Within PBE, a B dopant on a C site (B(C)) (site 3 of 4) in monoclinic Ge₃C₂ (Cm) (doped with 25% boron) is found to have a DOS within ~0.4 eV of EF of 0.123 states/eV per atom.
A neutral native Hf interstitial (Hfᵢ) in trigonal Hf₂SSe₂Te (P3m1) (+1.2% biaxial strain in the (0001) plane of the ordered structure, 24-atom supercell) was studied in LAK, where its DOS within ~0.4 eV of EF equals 0.275 states/eV per atom.
A neutral As-on-Sb antisite (As(Sb)) (site 1 of 2) in trigonal Ga₃AsSb₂ (P3m1) (in-plane biaxial strain of +3%, (0001) orientation (pseudocubic {111}), 24-atom simulation cell) was studied in PBE (remark: doubtful), where its DOS within ~0.4 eV of EF equals 0.045 states/eV per atom.
cubic VMn intermetallic (Pm3̄m) was studied in PW91 (remark: doubtful: the average over energy may be far from the value at the Fermi level itself, and can even change the other way), where its DOS within ~0.4 eV of EF equals 0.489 states/eV per atom.